Computed values

| Crystal | Case | Functional | Remark | Result |
|---|---|---|---|---|
| O vacancy with added H and F near the interface of amorphous Al2O3 on bixbyite In2O3(001) | at a depth of 0.0 Å from interface 1 in bixbyite In$_{2}$O$_{3}$ | HISS | one site in one model; not checked against measurements | binding energy (positive if bound) relative to a free H atom and a free F atom (charge +2 before and after) 9.39 eV; binding energy (positive if bound) relative to a free H atom and a free F atom (charge 0 before and after) 7.43 eV; binding energy (positive if bound) relative to a free H atom and a free F atom (Fermi level at the VBM of bixbyite In2O3) 9.39 eV; binding energy (positive if bound) relative to a free H atom and a free F atom (Fermi level at mid-gap of bixbyite In2O3) 9.39 eV; binding energy (positive if bound) relative to a free H atom and a free F atom (Fermi level at the CBM of bixbyite In2O3) 8.12 eV |
| an O vacancy with added H and F near the interface of amorphous HfO2 on amorphous In2O3 | 0.6 Å into the amorphous In2O3 from interface 1 | DFT-r2SCAN | one site in one model; a lower structure may be missing; its depth differs with its charge; not checked against measurements | binding energy (positive if bound) relative to a free H atom and a free F atom (charge +2 before and after) 8.21 eV; binding energy (positive if bound) relative to a free H atom and a free F atom (Fermi level at the VBM of amorphous In2O3) 8.21 eV; binding energy (positive if bound) relative to a free H atom and a free F atom (Fermi level at mid-gap of amorphous In2O3) 8.21 eV; binding energy (positive if bound) relative to a free H atom and a free F atom (Fermi level at the CBM of amorphous In2O3) 8.21 eV |
| an O vacancy with added H and F near the interface of amorphous HfO2 on amorphous InGaZn4O7 | 0.6 Å into the amorphous InGaZn4O7 from interface 1 | DFT-HSE06 | one site in one model; not checked against measurements | binding energy (positive if bound) relative to a free H atom and a free F atom (charge +1 before and after) 5.87 eV; binding energy (positive if bound) relative to a free H atom and a free F atom (charge 0 before and after) 7.56 eV |
| an O vacancy with added H and F near the interface of amorphous SiO2 on amorphous InGaZnO4 (model 2) | 0.4 Å into the amorphous SiO2 from interface 1 | HISS | one site in one model; includes a wider rearrangement of the stack; its depth differs with its charge; not checked against measurements | binding energy (positive if bound) relative to a free H atom and a free F atom (charge +2 before and after) 10.22 eV; binding energy (positive if bound) relative to a free H atom and a free F atom (Fermi level at the VBM of amorphous InGaZnO4) 10.22 eV; binding energy (positive if bound) relative to a free H atom and a free F atom (Fermi level at mid-gap of amorphous InGaZnO4) 10.22 eV; binding energy (positive if bound) relative to a free H atom and a free F atom (Fermi level at the CBM of amorphous InGaZnO4) 7.33 eV |
| O vacancy with extra H and F, near the a-Al$_{2}$O$_{3}$/a-InGaZnO$_{4}$ interface | within non-crystalline Al$_{2}$O$_{3}$, 0.6 Å from interface no. 1 | DFT-r2SCAN | one site in one model; a lower structure may be missing; not checked against measurements | binding energy (positive if bound) relative to a free H atom and a free F atom (charge +2 before and after) 8.21 eV; binding energy (positive if bound) relative to a free H atom and a free F atom (Fermi level at the VBM of amorphous InGaZnO4) 8.21 eV; binding energy (positive if bound) relative to a free H atom and a free F atom (Fermi level at mid-gap of amorphous InGaZnO4) 8.21 eV; binding energy (positive if bound) relative to a free H atom and a free F atom (Fermi level at the CBM of amorphous InGaZnO4) 8.21 eV |
| O vacancy with extra H and F, near the a-HfO$_{2}$/a-In$_{3}$GaZn$_{2}$O$_{8}$ interface | within non-crystalline In$_{3}$GaZn$_{2}$O$_{8}$, 0.5 Å from interface no. 1 | DFT-r2SCAN | one site in one model; a lower structure may be missing; not checked against measurements | binding energy (positive if bound) relative to a free H atom and a free F atom (charge +2 before and after) 8.73 eV; binding energy (positive if bound) relative to a free H atom and a free F atom (Fermi level at the VBM of amorphous In3GaZn2O8) 8.73 eV; binding energy (positive if bound) relative to a free H atom and a free F atom (Fermi level at mid-gap of amorphous In3GaZn2O8) 8.73 eV |
| O vacancy with extra H and F, near the a-Al$_{2}$O$_{3}$/a-InGaZn$_{4}$O$_{7}$ interface | within non-crystalline Al$_{2}$O$_{3}$, 0.1 Å from interface no. 1 | HISS | one site in one model; not checked against measurements | binding energy (positive if bound) relative to a free H atom and a free F atom (Fermi level at the CBM of amorphous InGaZn4O7) 8.74 eV |
| O vacancy with extra H and F, near the a-HfO$_{2}$/a-InGa$_{3}$Zn$_{2}$O$_{8}$ interface | within non-crystalline InGa$_{3}$Zn$_{2}$O$_{8}$, 0.7 Å from interface no. 1 | DFT-r2SCAN | one site in one model; a nearby site is lower; a lower state of another sort isn't counted; a lower structure may be missing; not checked against measurements | binding energy (positive if bound) relative to a free H atom and a free F atom (charge +2 before and after) 7.38 eV; binding energy (positive if bound) relative to a free H atom and a free F atom (Fermi level at the VBM of amorphous InGa3Zn2O8) 7.38 eV; binding energy (positive if bound) relative to a free H atom and a free F atom (Fermi level at mid-gap of amorphous InGa3Zn2O8) 7.38 eV; binding energy (positive if bound) relative to a free H atom and a free F atom (Fermi level at the CBM of amorphous InGa3Zn2O8) 7.38 eV |